Calculated properties

formula, space group, system, theory, remark, result
perovskite compound SrZrO3, -, "orthorhombic Pnma film, (001) epitaxy, isotropic in-plane strain +1%, pseudocubic axes b ≥ a", r2SCAN+rVV10, this method missed its lab check; r2SCAN+rVV10 missed a lab check of how strain shifts anatase's soft mode, soft-mode frequency along a 135 cm-1; soft-mode frequency along b 135 cm-1; soft-mode frequency along c 116 cm-1; soft-mode share of the ionic permittivity along a 0.21; soft-mode share of the ionic permittivity along b 0.21; soft-mode share of the ionic permittivity along c 0.22
amorphous CaSi2, -, melt-quenched, r2SCAN on PBEsol geometries, a learned potential made the glass, density of states at the Fermi level 0.20 states/(eV atom); energy above the R-3m crystal 0.200 eV/atom
corundum (aluminum oxide), -, "H_i-Y_Al associate, C3 geometry, q = -1", RPBE at r2SCAN's lattice, -, bond length H-Al (at the defect) 1.600 Å
rock-salt titanium monocarbide, -, N_C, RPBE, not checked against measurements, relaxation volume -1.3 Å³; slope of the formation energy with tensile biaxial strain in the (001) plane 29 meV/%; slope of the formation energy with tensile strain under uniaxial stress along [100] 12 meV/%
a free-standing (110) film of 8 cation layers cut from polar orthorhombic (Pca21) ZrO2, -, "polar axis c, with 3 HF taken up on each face per 37 Å² cell", r2SCAN on r2SCAN+rVV10 geometries, not checked against measurements, "surface energy (mean of both faces, relative to the crystal and free HF at 0 K) -1.1 J/m2; energy relative to the bulk monoclinic (P21/c) phase and free HF at 0 K -260.3 meV per cation; energy of the crystal that it was cut from relative to the bulk monoclinic (P21/c) phase 50.0 meV per cation; energy change from the bare film (per HF taken up, negative if favorable) -2.106 eV"
gaseous iPrCpH⁺, -, "doublet, cation of: 1-isopropylcyclopentadiene", ωB97X-D3(BJ), -, zero-point energy 4.857 eV
bixbyite In2O3, Ia-3, "Be on In's site, charge -1, on the In site with 6 O at 2.13 to 2.23 Å, atom: In with 6 O at 2.09 to 2.23 Å, 4.1 Å from the defect", PBEsol ΔSCF on r2SCAN geometries, "such values missed their lab check, which had only other elements", core-level In 3d binding-energy shift (relative to the same site in the perfect crystal) -0.66 eV; core-level In 3d binding-energy shift (relative to the mean over In's sites in the perfect crystal) -0.70 eV
cubic In4AsP3, "P-43m, #215", "Ti_i, chemically ordered alloy, elemental reservoirs (Δμi = 0 for all species)", HSE, a lower state may be missing; a hybrid suits this metal reservoir poorly; not checked against measurements, formation energy with Fermi level in mid gap 0.55 eV; most stable charge with Fermi level in mid gap 2 e; formation energy with Fermi level at valence band top (charge +4) -1.06 eV; formation energy with Fermi level at valence band top (charge +3) -1.02 eV; formation energy with Fermi level at valence band top (charge +2) -0.60 eV; formation energy with Fermi level at valence band top (charge +1) 0.47 eV
"aqueous conversion of [Cu(C2H3O2)2]⁻ (linear, singlet, ligand bound by 2 carboxyl O) to [Cu(C2H3O2)2(H2O)]⁻ (T-shaped, singlet, ligand bound by 2 carboxyl O)", -, "balanced by liquid water; ligand, in any protonation state: acetate", PBE0-D3(BJ)/SMD//B3LYP-D4 with no outer waters, not checked against measurements, standard Gibbs energy change at 25 °C 22.8 kJ/mol
second intermediate in the aqueous cleavage of the Si-Ge bond of SiH2(OH)-Ge(SiH3)3 (a cluster model of SiGe) by water, -, "3 further explicit waters, in pure water, associative path; at this point: with the bond broken and a new group on the center", ωB97M-V/SMD//B3LYP-D4, -, intrinsic atomic orbital charge on the central Si 1.38 e; intrinsic atomic orbital charge on the leaving Ge -0.63 e
amorphous InGaZnO4 with 6.9 OH groups per square nanometer, -, "reaction O-H* + O-SiH2(NHtBu)* → (O)2SiH2* + tBuNH2 (later ligand exchange; following O-H* + SiH2(NHtBu)2 → O-SiH2(NHtBu)* + tBuNH2; the grafted Si is bonded to one O of the surface), 1.16 nm² supercell", RPBE//r2SCAN+rVV10, r2SCAN+rVV10 missed its lab check on barriers; may be largely strain; one patch of a glass that a learned potential made; other bonds change too; the saddle covers only part of the step, "overall barrier (largest rise from any state to a later one, desorption included) 0.63 eV"
gaseous SnMe, -, name: methyltin, PBE0-D3(BJ)//ωB97X-D3(BJ), not checked against measurements, vertical ionization energy 6.80 eV; adiabatic ionization energy 6.78 eV; vertical electron affinity 0.89 eV; adiabatic electron affinity 0.94 eV; anion vertical detachment energy 0.96 eV